Computed values

formula, symmetry, method, result
monoclinic Cs2SrZn2S4, C2/m, DFT (PBEsol), polycrystalline shear modulus in the Voigt-Reuss-Hill approximation 17.70 GPa; Hill-averaged Young's modulus 43.93 GPa; Γ-point frequency of the computational cell's topmost phonon branch 315.5 cm⁻¹; ν_VRH 0.241; polycrystalline P-wave velocity 3.521 km s⁻¹; polycrystalline transverse sound velocity 2.058 km s⁻¹
tetragonal TiTaMoRu, P4mm, SevenNet-l3i5 (machine-learned potential), polycrystalline shear modulus in the Voigt-Reuss-Hill approximation 55.61 GPa; Hill-averaged Young's modulus 154.5 GPa; elastic stiffness constant C11 286.9 GPa; elastic stiffness constant C12 196.9 GPa; elastic stiffness constant C13 200.8 GPa; elastic stiffness constant C33 313.0 GPa
tetragonal Zn2SnGeAs4, I-4, DFT (PBEsol), polycrystalline shear modulus in the Voigt-Reuss-Hill approximation 35.35 GPa; Hill-averaged Young's modulus 89.58 GPa; elastic stiffness constant C11 95.55 GPa; elastic stiffness constant C12 48.23 GPa; elastic stiffness constant C13 48.28 GPa; elastic stiffness constant C33 96.46 GPa
Ga5P2As2Sb, R3m, GFN1-xTB (tight binding), polycrystalline shear modulus in the Voigt-Reuss-Hill approximation 22.70 GPa; Hill-averaged Young's modulus 60.56 GPa; elastic stiffness constant C11 91.21 GPa; elastic stiffness constant C12 54.75 GPa; elastic stiffness constant C13 33.91 GPa; elastic stiffness constant C33 118.5 GPa